- double perovskite Sr₂AlTaO₆, neutral V_Al center, Al-rich: r2SCAN formation energy 13.63 eV
- 4H-ZnS: G₀W₀@r2SCAN (with r2SCAN's spin-orbit coupling added) calculated least direct gap by G0W0 with spin-orbit coupling 3.70 eV, calculated excess of the least direct gap over the band gap by G0W0 with spin-orbit coupling 0.00 eV
- BaCu₂GeS₄ (space group P3₁21), (101̄2) surface: HSE06, as a correction to r2SCAN+rVV10 (remark: about 0.3 eV less on a face of like energy) ionisation energy by HSE06 5.49 eV, electron affinity by HSE06 at the most stable face 3.07 eV
- CdZnSi2P4 (space group I-4), Ga on Si's site: the study of a defect (r2SCAN, against HSE06's band edges) defect's formation energy in mid-gap, under the growth that favours it 0.37 eV
- ZrTiMo (space group Imma): r2SCAN density 7.04 g/cm³, energy above competing phases 22 meV/atom, cohesive energy 5.40 eV/atom, states at Fermi level 1.14 per eV per atom
- xenotime YPO4 (space group I41/amd): r2SCAN net magnetic moment 0.00 μB per atom
- La₄PtO₈ (space group C2/m): r2SCAN+U+rVV10 volume 14.7 Å³ per atom
- Sr₃Ga₂O₆ (space group P2₁/c): HSE06 calculated least direct gap 4.40 eV, density 4.34 g/cm³, energy above competing phases 47 meV/atom
- Zr₆NiGa₂ (space group P6̄2m), (112̄1) surface: the study of adsorption in HSE06 (starting from r2SCAN's structures) (remark: on one of two sides that nearly tie) adsorption energy of N by HSE06 -3.17 eV
- ScTiNi₂Sn₂ (space group R3m), (011̄2) surface, no spin: r2SCAN surface energy 1.63 J/m²
- ordered Hg₀.₂₅Cd₀.₇₅S (space group P4̄3m): DD-r2SCANH with spin-orbit coupling calculated band gap 1.97 eV
- antiperovskite Mn₃CuN: r2SCAN bulk modulus 133 GPa